At the LAK level, V_O× (next to 1 Nb and 2 Ru) in RuNbO4 (Cmmm) (supercell size: 24 atoms) shows a N(E) within ~0.4 eV of EF of 0.447 states/eV per atom.

According to PBE, rhombohedral LaFeO3 (R-3c) has a N(E) within ~0.4 eV of EF of 0.531 states/eV per atom, a spin polarisation near the Fermi level of -56.17 % and a largest local spin magnetic moment μ_spin of 2.691 μB. In the lab, LaFeO3 (Pnma) shows an ordered moment of 4.6 μB (for Fe).

At the PBEsol level, AuInTe2 (P3m1) (remark: doubtful) shows a N(E) within ~0.4 eV of EF of 0.247 states/eV per atom.

According to PBEsol, TaNb3C4 (Pm-3m) (remark: doubtful: the k-mesh, or the interpolation on it, may be too coarse) has a N(E) within ~0.4 eV of EF of 0.349 states/eV per atom.

At the PBE level, cubic Laves phase NbCr2 (remark: doubtful) shows a N(E) within ~0.4 eV of EF of 1.031 states/eV per atom.

According to WC, SrPtSi (P213) has a N(E) within ~0.4 eV of EF of 0.255 states/eV per atom.

According to PBE, Ni3Sn2S2 (R-3m) (remark: doubtful) has a N(E) within ~0.4 eV of EF of 0.484 states/eV per atom.

According to PBEsol, As_Sn in L12 lanthanum tristannide (substitution level 1/24) has a N(E) within ~0.4 eV of EF of 0.565 states/eV per atom.

According to r2SCAN, Zr_Y in YRu2Si2 (I4/mmm) (substitution level 1/5) has a N(E) within ~0.4 eV of EF of 0.450 states/eV per atom.

According to WC, Rh_Pd in pyrite palladium diselenide (substitution level 1/8) has a N(E) within ~0.4 eV of EF of 0.547 states/eV per atom.

At the optB88-vdW level, palladium (Fm-3m) (remark: doubtful) shows a N(E) within ~0.4 eV of EF of 1.571 states/eV per atom.

At the PBE level, Te3CrO12 (Pmm2) (remark: doubtful) shows a N(E) within ~0.4 eV of EF of 0.235 states/eV per atom.

At the revTPSS level, SnSi2Ge (P3m1) shows a N(E) within ~0.4 eV of EF of 0.081 states/eV per atom.

According to r2SCAN, Bi_Se (next to 3 W) in TaWS3Se (P3m1) (substitution level 1/6) has a N(E) within ~0.4 eV of EF of 0.458 states/eV per atom.

According to GFN1-xTB (tight binding), V_S× (site 1 of 3) in NbMo2S3Se3 (P3m1) (supercell size: 36 atoms) has a N(E) within ~0.4 eV of EF of 0.398 states/eV per atom.

According to LDA, Au5CuSn6 (P-3m1) (remark: doubtful) has a N(E) within ~0.4 eV of EF of 0.335 states/eV per atom.

According to PBEsol, V_Sn× (3-fold site) in Mg2Sn2As3 (R3m) (supercell size: 28 atoms) has a N(E) within ~0.4 eV of EF of 0.353 states/eV per atom.

According to rVV10, Si_Sb (site 2 of 2) in Ge3Sb2Se6 (R3m) (16.7% Si substitution) has a N(E) within ~0.4 eV of EF of 0.148 states/eV per atom.

According to PBE, Ru substituting for Os in Os (P63/mmc) (1 in 36) has a N(E) within ~0.4 eV of EF of 0.612 states/eV per atom.

According to rSCAN, Ti2VFe3 (P-3m1) (remark: doubtful) has a N(E) within ~0.4 eV of EF of 0.557 states/eV per atom, a spin polarisation near the Fermi level of 6.09 % and a largest local spin magnetic moment μ_spin of 2.089 μB.

At the PBEsol level, CuZnO2 (Pmma) shows a N(E) within ~0.4 eV of EF of 0.330 states/eV per atom.

At the PBEsol level, Ti_Nb in A15 Nb3Pt (substitution level 1/24) shows a N(E) within ~0.4 eV of EF of 1.011 states/eV per atom.

At the PBE level, v_C× (site 2 of 4) in Al3V3C4O4 (Pm) (supercell size: 28 atoms) (remark: doubtful: the average over energy may be far from the value at the Fermi level itself, and can even change the other way) shows a N(E) within ~0.4 eV of EF of 0.353 states/eV per atom.

According to r²SCAN+rVV10, I substituting for S in Pt2STe2Se (P3m1) (1 in 4) has a N(E) within ~0.4 eV of EF of 0.320 states/eV per atom.